First-principles data

α-quartz SiO2(10-10) with 7.6 vicinal silanols per nm², band of the antisymmetric deformation of CH3 bonded to Si (6 modes per cell) at the reacting site after the step O-H* + SiMe3(NMe2) → O-SiMe3* + HNMe2, 1.3 nm² cell | HSE06-D3(BJ) (remark: such values missed their lab check in r2SCAN+rVV10; the product may have lower forms) | ω_harm (intensity-weighted mean): 1457 cm^-1